Computed values

1. CoFe2O4 in Fd-3m, at a pressure of 10 GPa: PBEsol DOS near E_F (about ±0.4 eV) 0.784 states/eV per atom, near-E_F spin polarization -89.67 %, maximum local spin moment 2.107 μB